monoclinic HfO2 (P2_1/c, #14), defect pair of a Ti-for-Hf substitution and the O vacancy (Ti_Hf–V_O), charge 0, spin 1, on the O site with 3 Hf at a mean 2.08 Å, about C1 symmetry, nucleus: Ti with 6 O at 2.04 to 2.26 Å, part of the defect and with the most spin by HSE06 hybrid DFT (remark: transition-metal guests' couplings missed their lab check; the orbital term is left out, and may be large) -> axial ⁴⁷Ti hyperfine coupling b (A∥ = a + 2b) 8.65 MHz
rutile TiO2 (P42/mnm), vacancy of O, charge +1, spin 1/2, about Cs symmetry, nucleus: Ti with 6 O at 1.87 to 2.02 Å, 2.82 Å from the atom with the most spin by PBEsol on HSE06 geometries (remark: hardly checked against measurements for such a metal; the defect's images may have set the spin's place; its structure isn't quite that of the measured centre; the orbital term is left out, and may be large) -> axial ⁴⁷Ti hyperfine coupling b (A∥ = a + 2b) -2.07 MHz